Compound & Space group & System & Method & Remark & Result \\
\hline
orthorhombic UO$_{2}$Cl$_{2}$ & Pnma, no. 62 & substitutional vanadium on the U site & r²SCAN with HSE06 band edges & - & (1+/0) charge transition level above the VBM 1.38 eV; (1+/0) charge transition level below the CBM 2.06 eV; (0/1-) charge transition level above the VBM 1.59 eV; (0/1-) charge transition level below the CBM 1.84 eV \\
MgHgO2 & R-3m & (11-26) surface, ending in O over MgHg, from the bulk band edges & r²SCAN & - & CBM depth below vacuum 4.6 eV \\
tetragonal NiGa$_{5}$(001) surface & I4/mcm, no. 140 & outermost layer a half-occupied layer of Ga, subsurface 2 Ga & r²SCAN & - & outward relaxation of surface Ga atoms relative to the slab center -0.12 Å \\
LaTi$_{x}$Ga$_{1-x}$O$_{3}$ (x = 0.625) & Pnma, no. 62 & random alloy & r²SCAN+U & - & mean nearest-neighbor Ti–O bond distance 2.04 Å; mean nearest-neighbor Ga–O bond distance 2.00 Å \\
orthorhombic LiVO$_{2}$(TeO$_{3}$) & P2$_{1}$2$_{1}$2$_{1}$, no. 19 & interstitial H atom, in the growth environment that most promotes this defect & r²SCAN with HSE06 band edges & - & E$_{form}$ at the VBM (q = +1) -1.69 eV; E$_{form}$ at the VBM (q = 0) 0.33 eV; E$_{form}$ at the VBM (q = -1) 5.17 eV \\
CrMoF6 & R-3 & (11-20) surface, ending in F over F and F, from the bulk band edges & r²SCAN+U & - & CBM depth below vacuum 4.3 eV \\
tetragonal ordered Hg$_{0.5}$Zn$_{0.5}$Se & I$\bar{4}$2d, no. 122 & antisite Se on the Hg sublattice & r²SCAN+rVV10 with HSE06 band edges & further charges may be stable & (2+/1+) charge transition level above the VBM 0.02 eV; (2+/1+) charge transition level below the CBM 0.98 eV; (1+/0) charge transition level above the VBM 0.29 eV; (1+/0) charge transition level below the CBM 0.71 eV \\
molybdenite (MoS$_{2}$) & P6$_{3}$/mmc, no. 194 & pair made of substitutional N on the S site and a S-site vacancy & r²SCAN & N_S–v_S(-2) has its parts in two layers; at or just beyond a band edge in HSE06 & (1-/2-) charge transition level above the VBM 1.02 eV \\
orthorhombic K$_{3}$ErSi$_{3}$O$_{8}$(OH)$_{2}$ & Pnma, no. 62 & substitutional Mg on the Er site & HSE06 & further charges may be stable; 4f levels left out & (0/1-) charge transition level above the VBM 1.27 eV; (0/1-) charge transition level below the CBM 5.26 eV \\
SrAl2O4 & P21 & (001) surface, ending in O over Al, from the bulk band edges & r²SCAN & - & CBM depth below vacuum 2.9 eV \\
δ-SrSiO$_{3}$(001) surface & - & outermost layer 2 O, subsurface O & r²SCAN & - & outward relaxation of surface O atoms relative to the slab center -0.08 Å \\
BaZnO2 & P3121 & (10-10) surface, ending in O over BaZn, from the bulk band edges & HSE06 & - & CBM depth below vacuum 1.3 eV \\